We ran r²SCAN+rVV10//rev-vdW-DF2 on cyclo[CCCHCHCH]* to CHCHCHCC* over Al-terminated Al3Ta(110) (remark: the same calculation in rev-vdW-DF2 missed its lab check) and found that its activation barrier from the adsorbed reactant is 1.57 eV.

We ran a collision-limit estimate on ωB97M-V//PBE0-D3(BJ) on the gas-phase reaction [Y(nPr)3]2 → 2 Y(nPr)3 (remark: not checked against measurements) and found that its log10 of an upper bound on the high-pressure rate constant in s⁻¹ (200 °C) is -3.1, its log10 of an upper bound on the high-pressure rate constant in s⁻¹ (300 °C) is 0.8 and its log10 of an upper bound on the high-pressure rate constant in s⁻¹ (400 °C) is 3.5.